With DFT (r2SCAN), we obtain for Nb12In3Al in Pmmm an interband ε2 (0.5 eV) of 122, an interband ε2 (0.75 eV) of 53, an interband ε2 (1 eV) of 28, an interband ε2 (1.25 eV) of 31, an interband ε2 (1.5 eV) of 31 and an interband ε2 (2 eV) of 26.